Computed values

Calculations on a neutral vacancy on the Ca sublattice in CaPd₂Sc₂ (P4/mbm, no. 127) (30-atom cell) with HSE06 yield a density of states N(E) averaged over approximately EF ± 0.4 eV of 0.607 states/eV per atom.
Calculations on Al₃PtTi₂ (Imma, no. 74) with PBEsol yield a density of states N(E) averaged over approximately EF ± 0.4 eV of 0.632 states/eV per atom.
With r2SCAN+SOC, we obtain for a neutral C antisite on the N site (site 4 of 5) in CHf₅N₅Ti (Pm, no. 6) (24-atom cell) a density of states N(E) averaged over approximately EF ± 0.4 eV of 0.283 states/eV per atom.
With r2SCAN+rVV10, we obtain for vanadium-site Mn (site 1 of 3) in Rh₄RuV₃ (Amm2, no. 38) (1 in 12) (remark: doubtful: the cells may be in different spin or electronic states, so their differences needn't come from the stated change) a density of states N(E) averaged over approximately EF ± 0.4 eV of 0.812 states/eV per atom and a net μ_spin per cell of 9.591 Bohr magnetons.
Calculations on ScNbSi (I4/mmm) with r2SCAN+rVV10 yield a density of states N(E) averaged over approximately EF ± 0.4 eV of 0.840 states/eV per atom.
Calculations on a neutral Zn antisite on the Mg site in MgPd₅Zn₂ (I4/mmm, no. 139) (32-atom cell) with HSE06 yield a density of states N(E) averaged over approximately EF ± 0.4 eV of 0.164 states/eV per atom.
With r2SCAN+SOC, we obtain for Al-site Zn in Al₂Ni₆Y₃ (Im-3m, no. 229) (1 in 8) a density of states N(E) averaged over approximately EF ± 0.4 eV of 0.589 states/eV per atom.
Calculations on Te-site Br (4-fold site) in Sc₃Te₄ (Pbam, no. 55) (1 in 16) with LDA yield a density of states N(E) averaged over approximately EF ± 0.4 eV of 0.508 states/eV per atom.
With OFR2, we obtain for Ta (Fd-3m, no. 227) a density of states N(E) averaged over approximately EF ± 0.4 eV of 1.094 states/eV per atom.
With optB88-vdW, we obtain for Ti-site Hf in Au₃Ni₂Ti₃ (P-62m, no. 189) (1 in 9) (remark: doubtful: the average over energy may be far from the value at the Fermi level itself, and can even change the other way) a density of states N(E) averaged over approximately EF ± 0.4 eV of 0.856 states/eV per atom.
With optB88-vdW, we obtain for a neutral vacancy on the S sublattice (next to 2 Mo and 1 Nb) in MoNb₂S₈V (Pmm2, no. 25) (24-atom cell) a density of states N(E) averaged over approximately EF ± 0.4 eV of 0.511 states/eV per atom, a spin polarisation of the electronic states near the Fermi level of -10.96 %, a net μ_spin per cell of 3.191 Bohr magnetons and a highest spin magnetic moment among all atomic sites of 0.997 Bohr magnetons.
Calculations on Hf₃Te₈V (R-3m, no. 166) with LDA (remark: doubtful) yield a density of states N(E) averaged over approximately EF ± 0.4 eV of 0.479 states/eV per atom and a highest spin magnetic moment among all atomic sites of 1.302 Bohr magnetons.
Calculations on Se substituting for Zn in ZnV2O4 (I41/amd) (1 in 4) with HSE06 (remark: not the ground state) yield a density of states N(E) averaged over approximately EF ± 0.4 eV of 0.082 states/eV per atom, a spin polarisation of the electronic states near the Fermi level of 99.99 %, a net μ_spin per cell of 14 Bohr magnetons and a highest spin magnetic moment among all atomic sites of 1.679 Bohr magnetons.
With r2SCAN+SOC, we obtain for a neutral vacancy on the F sublattice (next to 1 Ag, 1 Bi and 1 Sr) in Ag₂BiF₈Sr (P-1, no. 2) (36-atom cell) (remark: doubtful: the average over energy may be far from the value at the Fermi level itself, and can even change the other way) a density of states N(E) averaged over approximately EF ± 0.4 eV of 0.522 states/eV per atom.
With vdW-DF-cx, we obtain for Si-site Ga (next to 3 Ge, 3 Mo, 2 Si and 1 Ta) in Ge₄Mo₃Si₄Ta (Pm, no. 6) (25% Ga) a density of states N(E) averaged over approximately EF ± 0.4 eV of 0.414 states/eV per atom.
Calculations on As₂Hf₆Mn (P31m, no. 157) with r²SCAN yield a density of states N(E) averaged over approximately EF ± 0.4 eV of 0.611 states/eV per atom, a spin polarisation of the electronic states near the Fermi level of -5.51 % and a highest spin magnetic moment among all atomic sites of 1.981 Bohr magnetons.
With LDA, we obtain for a neutral Ge-on-Ni antisite (next to 2 Ni, 2 Pd and 6 Si) in PdNi7Ge2Si6 (Pm) (32-atom cell) a density of states N(E) averaged over approximately EF ± 0.4 eV of 0.361 states/eV per atom.
Calculations on S₇SeTaW₃ (Cm, no. 8) with rVV10 yield a density of states N(E) averaged over approximately EF ± 0.4 eV of 0.291 states/eV per atom.
With optB88-vdW, we obtain for Se-site Br (site 2 of 4) in Se₁₂Ta₇ (C2/m, no. 12) (1 in 24) a density of states N(E) averaged over approximately EF ± 0.4 eV of 0.479 states/eV per atom.
Calculations on Ba₂O₁₃Ti₆ (C2/m, no. 12) with HSEsol yield a density of states N(E) averaged over approximately EF ± 0.4 eV of 0.089 states/eV per atom.
With HSE06, we obtain for Sc-site Zr in B₄CaSc (P6/mmm, no. 191) (1 in 4) a density of states N(E) averaged over approximately EF ± 0.4 eV of 0.169 states/eV per atom.
With PBEsol, we obtain for Ge-site Pt in Co₇Ge₆Hf₄ (Im-3m, no. 229) (1 in 12) a density of states N(E) averaged over approximately EF ± 0.4 eV of 0.501 states/eV per atom.
Calculations on Ta-site Nb (site 4 of 4) in C₃Cr₂Ta₄ (P3m1, no. 156) (1 in 16) with WC yield a density of states N(E) averaged over approximately EF ± 0.4 eV of 0.444 states/eV per atom.
Calculations on As₂Ga₂InN (Imm2, no. 44) with OFR2 yield a density of states N(E) averaged over approximately EF ± 0.4 eV of 0.086 states/eV per atom.
Calculations on vanadium-site Y in MAX-phase CGaV₂ (25% Y) with PBEsol (remark: doubtful: the average over energy may be far from the value at the Fermi level itself, and can even change the other way) yield a density of states N(E) averaged over approximately EF ± 0.4 eV of 0.562 states/eV per atom.
Calculations on Ta5Ti3Si8 (Cm) with PBEsol yield a density of states N(E) averaged over approximately EF ± 0.4 eV of 0.518 states/eV per atom and an enthalpy of mixing ΔH_mix from the Pnma end members TiSi and TaSi of -20.04 meV per atom.
With r²SCAN, we obtain for a neutral vacancy on the Al sublattice in AlGa₃Ni₃Pd (R3, no. 146) (32-atom cell) a density of states N(E) averaged over approximately EF ± 0.4 eV of 0.454 states/eV per atom.
With HSE06, we obtain for W substituting for V in VCuAl (P4/nmm) (1 in 8) a density of states N(E) averaged over approximately EF ± 0.4 eV of 0.332 states/eV per atom.
With AM05, we obtain for a neutral vacancy on the W sublattice in Ge₃MoSiW (Cm, no. 8) (36-atom cell) a density of states N(E) averaged over approximately EF ± 0.4 eV of 0.201 states/eV per atom.
Calculations on a neutral vacancy on the Cu sublattice (site 3 of 5) in AuBiCu₅Sn₅ (P1, no. 1) (24-atom cell) with HSE06 yield a density of states N(E) averaged over approximately EF ± 0.4 eV of 0.338 states/eV per atom.
With PBEsol, we obtain for Bi-site Ga in BiO₂Y₂ (I4/mmm, no. 139) (1 in 5) a density of states N(E) averaged over approximately EF ± 0.4 eV of 0.244 states/eV per atom.
Calculations on a neutral P self-interstitial in BPPt₆Sr₂ (R-3m, no. 166) (30-atom cell) with HSE06 yield a density of states N(E) averaged over approximately EF ± 0.4 eV of 0.285 states/eV per atom.